monoclinic SnZn14Cd6Mg14Se35 in Cm, No. 8; HSEsol; calculated VBM–CBM gap: 1.41 eV
tetragonal ordered Ba0.5Ca0.5Be2N2 in P4/nbm, No. 125; DD-RSH-CAM with spin-orbit coupling; calculated VBM–CBM gap: 3.39 eV
monoclinic Al4Sc9N6 in C2/m, No. 12; r2SCAN; calculated VBM–CBM gap: 0.00 eV
NiB48As8 in Cm; HSE06; calculated VBM–CBM gap: 2.15 eV
orthorhombic CdRbCl3 in Pnma, No. 62; HSE06; calculated VBM–CBM gap: 3.64 eV
trigonal MgBa2H6 in P-3m1, No. 164; HSE06; calculated VBM–CBM gap: 3.89 eV
orthorhombic SbB3O6 in P212121, No. 19; HSE06; calculated VBM–CBM gap: 5.62 eV
trigonal V16IrMg30LiO72 in P3, No. 143; r2SCAN; calculated VBM–CBM gap: 1.24 eV
RbZrTi4NbSi10As2 in Pmm2; r2SCAN; calculated VBM–CBM gap: 0.00 eV
orthorhombic Be2MgF6 in Ibam, No. 72; HSE06; calculated VBM–CBM gap: 9.60 eV
Na4Ag2VCl8 in I4/mmm; HSE06; calculated VBM–CBM gap: 2.81 eV
Zn2SnGeN4 in Pc; DD-r²SCANH with spin-orbit coupling; calculated VBM–CBM gap: 2.45 eV